DFT results

| formula | system | theory | result |
|---|---|---|---|
| the second transition state in the aqueous cleavage of the Si-Si bond of SiF3-Si(SiH3)2GeH3 (a cluster model of SiGe) by HF2⁻ | 3 further explicit waters, etchant at 1 mol/L, associative path; at this point: Si-F forms and H transfer | B3LYP-D4/C-PCM | Si–Si distance to the leaving group 2.367 Å; magnitude of the imaginary wavenumber 126 cm-1; internuclear distance of the nascent Si–F bond 2.388 Å; bond angle between the attacking and departing groups 80 degrees |
| second transition state in the aqueous cleavage of the Si-Si bond of SiF3-SiH2BH3⁻ (a cluster model of boron-doped silicon) by water | 3 further explicit waters, in pure water, associative path; at this point: Si-Si breaks and H transfer | B3LYP-D4/C-PCM | Si–Si distance to the leaving group 2.492 Å; magnitude of the imaginary wavenumber 1380 cm-1 |